Crystal & Space group & System & Functional & Remark & Result \\
\hline
Y2ZrC3 & C2/m & - & OFR2 & - & density of states within about 0.4 eV of the Fermi level 0.641 states/eV per atom \\
SnPd$_{2}$Sc$_{2}$(0001) surface & R$\bar{3}$m & 4.9-Å-thick slab & PBEsol & - & calculated band gap 0.00 eV \\
NiAs-type ScTe & P63/mmc & - & PBEsol & - & density of states within about 0.4 eV of the Fermi level 0.787 states/eV per atom \\
ordered InAs$_{0.25}$Sb$_{0.75}$ & Pmm2 & neutral $\mathrm{H_{i}}$, relative to the pure elements, supercell of 32 atoms & r2SCAN+D3(BJ)+SOC & doubtful: it includes the strain energy of another functional's geometry & defect formation energy 1.47 eV \\
Ga$_{3}$ZnLa & I4mm & - & WC & - & density of states within about 0.4 eV of the Fermi level 0.270 states/eV per atom \\
YMg$_{2}$As$_{2}$(0001) surface & P$\bar{3}$m1 & 13.7-Å-thick slab & r2SCAN+D3(BJ)+SOC & - & density of states within about 0.2 eV of the Fermi level 0.414 states/eV per atom \\
ordered Ta$_{0.375}$Nb$_{0.625}$P & Amm2 & - & r2SCAN & - & calculated gap between filled and empty levels 0.000 eV \\
InTi$_{2}$Hf$_{3}$(010) surface & Cmmm & 13.2-Å-thick slab & r2SCAN & - & surface energy 2.16 J/m² \\